Computed values

DFT (r2SCAN) run on H6 Hf1 K2 (space group No. 189), (0001) biaxial strain, ε = +0.5% finished: volume = 12.6 Å³/atom
DFT (PBEsol) run on K1 Li2 Sb1 (space group No. 225) finished: volume = 22.6 Å³/atom